Calculated properties

## Hf₃WO₈ (P1, triclinic)
PBE results
remark: doubtful: the cell and its end members may not have kept one structure
energy of mixing ΔE_mix (reference states: HfO₂ and WO₂, both in space group P21/c): 74.96 meV/atom